We ran r²SCAN on C on Si's site next to interstitial Cu in alpha-quartz SiO2 in P3221 (charge +1, C2 symmetry, local vibrational mode: the 4th highest of 4, in a phonon gap) (remark: its lab check passed, but had no case like this; the structure may be metastable in r2SCAN) and found that its harmonic wavenumber is 921 cm-1 and its harmonic wavenumber (¹³C in place of ¹²C at the defect's C) is 904 cm-1.